Calculations on SrLaInS4 (Pnma) with DFT (r2SCAN) yield a volumetric mass density of 4.55 g/cm³, an energy relative to competing phases of 43 meV per atom and an energy of cohesion of 4.71 eV/atom.
With r²SCAN+rVV10, we obtain for Ba2N (P-3m1) a volumetric mass density of 4.62 g/cm³, an energy relative to competing phases of -22 meV per atom, an energy of cohesion of 3.72 eV/atom and a density of states at the Fermi energy of 0.60 per eV per atom.
With DFT (PBEsol), we obtain for Ir2AgP2Cl (I4/mmm) a bulk elastic modulus of 105 GPa.
Calculations on the (0001) surface of Pd3Ag2Au4 (P31m) (slab: large) with DFT (r2SCAN) yield an Ead of O using r²SCAN of 2.21 eV, a r2SCAN-calculated adsorption energy E_ads for OOH of 4.08 eV and a ΔE(O*) − ΔE(OOH*) computed with r2SCAN of -1.87 eV.
With DFT (r2SCAN), we obtain for MgBeSn2P4 (I-4) a volumetric mass density of 3.67 g/cm³, an energy relative to competing phases of 30 meV per atom and an energy of cohesion of 3.52 eV/atom.
Calculations on In19Se18 (P-6m2) with r²SCAN+rVV10 yield a volumetric mass density of 5.05 g/cm³, an energy relative to competing phases of 52 meV per atom, an energy of cohesion of 3.26 eV/atom and a density of states at the Fermi energy of 0.18 per eV per atom.
With DFT (r2SCAN), we obtain for SrSc2Hf2Sb2S (I4/mmm) a shear modulus G of 42 GPa and a Young modulus of 106 GPa.
Calculations on the (311) surface of K2TiS3 (Cmcm) with r²SCAN+rVV10 yield a surface energy of 0.35 J/m².
Calculations on Sc5Nb6N12 (R-3m) with DFT (r2SCAN) yield a bulk elastic modulus of 279 GPa.
With hybrid DFT (HSE06), we obtain for Mg3Be8Al6GeSiN16 (P3m1) a HSE06 conduction-band complexity factor of 1.2, a me* (HSE06, lightest direction) of 0.48 m_0, a HSE06 conduction-band effective mass in the heavy-mass direction of 1.49 m_0, a minimum same-k energy spacing from the lowest conduction band to the next near the conduction band minimum in HSE06 of 0.14 eV, an assured HSE06 conduction-band complexity factor of 1.2 and an assured DOS mass md* for electrons from HSE06 of 0.68 m_0.
Calculations on Ti7AlBi2O2 (I4/mmm) with DFT (r2SCAN) yield a max. atomic moment of 0.85 μ_B, a saturation magnetic polarisation Js of 0.00 T and an unsigned degree of spin polarisation at EF of 0.00 %.
Calculations on Na2Li2ZnTeO6 (C2/m) with DFT (r2SCAN) yield a bulk elastic modulus of 83 GPa.
With DFT (PBEsol), we obtain for the (041) surface of Mo2N3 (Cmcm) a surface energy of 1.49 J/m².
Calculations on CaNi2Si2 (I4/mmm) with DFT (r2SCAN) yield a shear modulus G of 63 GPa and a Young modulus of 159 GPa.
With DFT (r2SCAN), we obtain for Li8Th3HfTe12 (C2) a cell volume per atom of 29.1 Å³/atom.
With r²SCAN+rVV10, we obtain for Ag2MgGeTe4 (I-42m) an enthalpy of formation of -0.28 eV/atom.
With DFT (r2SCAN), we obtain for normal spinel MgAl2O4 a volumetric mass density of 3.58 g/cm³, an energy relative to competing phases of -41 meV per atom and an energy of cohesion of 6.15 eV/atom. As measured, it has a density of 3.578 g/cm³ (spinel, 71.7 wt% Al2O3) and a cohesive energy of 6.101 eV per atom.
Calculations on a (331) slab of Th2Pd6B (Fm-3m) with DFT (r2SCAN) yield an electron work function of 4.07 eV.
Calculations on TaNbSb (P4/nmm) with DFT (r2SCAN) yield a bulk elastic modulus of 80 GPa.
With DFT (PBEsol), we obtain for a (001) slab of YbSc4O6 (Cmcm) an electron work function of 3.14 eV.
With r²SCAN+rVV10, we obtain for KTi6Bi4Sb4 (P6/mmm) a cell volume per atom of 25.9 Å³/atom.
With r²SCAN+U, we obtain for Mg3Fe8Ti(SO4)8F8 (P1) an enthalpy of formation of -2.01 eV/atom.
With the study of doping limits (r²SCAN, against HSE06's band edges), we obtain for ordered PbZr0.4Ti0.6O3 (Pmm2) an n-type doping limit below the conduction band minimum of 1.07 eV and a p-type doping limit above the VBM of 0.80 eV.
Calculations on CeThTi6O16 (Cm) with DFT (r2SCAN) yield a bulk elastic modulus of 134 GPa.
Calculations on Rb2LiYH6 (Fm-3m) with DFT (r2SCAN) yield a cell volume per atom of 16.7 Å³/atom.
With hybrid DFT (HSE06), we obtain for Ga24NbB7N32 (P1) a calculated electronic band gap Eg with SOC included of 1.05 eV, a volumetric mass density of 5.68 g/cm³ and an energy relative to competing phases of 221 meV per atom.
With r²SCAN+rVV10, we obtain for LaBiSbI3 (P3) a shear modulus G of 4 GPa and a Young modulus of 12 GPa.
Calculations on Tl2CaS4 (R-3m) with HSE06+D3 yield a cell volume per atom of 25.6 Å³/atom.
Calculations on the (010) surface of GaAlAs2O8 (P-1) with r²SCAN+rVV10 yield a semi-local DFT ionization potential (IP) of 9.18 eV and a depth of the conduction band minimum below the vacuum level in semilocal DFT of 6.19 eV.
Calculations on BaCu10MnSb4S13 (Fmm2) with DFT (r2SCAN) yield a volumetric mass density of 4.89 g/cm³, an energy relative to competing phases of 70 meV per atom and an energy of cohesion of 3.66 eV/atom.
With DFT (r2SCAN), we obtain for a neutral Li vacancy in Li3Ag9Te2 (P-3) a vacancy-induced Δμ_tot of 0.00 μ_B.
Calculations on the (0001) surface of KSb3O8 (P-3m1) (slab: large) with the study of adsorption in HSE06 (starting from r²SCAN's structures) yield an energy of adsorption of OH from the Heyd–Scuseria–Ernzerhof (HSE06) functional of 2.52 eV.